DFT results

Br₂Cl₄Rb₂Se [I4/mmm] | r2SCAN+D4 | orientationally averaged electronic relative permittivity εr,∞ 3.590 | polarization-averaged long-wavelength refractive index 1.895 | optical anisotropy Δn (ne − no) 0.128